Crystal	Symmetry	Case	Theory	Remark	Result
InGaZnO<sub>4</sub> in a low-density amorphous state at 5.53 g/cm³	-	O atom (neighbours Ga at 1.87 Å (which has 4 O), In at 2.15 Å (5 O), In at 2.19 Å (5 O); 2.86 Å from the defect) at an O vacancy (charge 0; the missing O was bonded to 3 In; nearest metals In at 1.8 Å, In at 2.3 Å, In at 2.3 Å, Ga at 3.6 Å and Zn at 3.6 Å)	HSE06 ΔSCF on r2SCAN geometries	not checked against measurements; a learned potential made the glass	ΔE<sub>B</sub>(O 1s) with respect to the pristine-film O average -0.51 eV
α-quartz SiO<sub>2</sub>	P3<sub>2</sub>21	interstitial iron (Fe<sub>i</sub>), net spin moment: 3 μB for charge -1, 2 μB for charge -2, metastable defect configuration for charge -2	DD-r2SCAN	one vibration describes it poorly; the carrier changes its orbital on the way; a real capture probably passes through an excited state; from an extrapolated curve; such barriers missed their lab check, and real ones can be far lower	Marcus barrier for electron capture in charge state -1 0.11 eV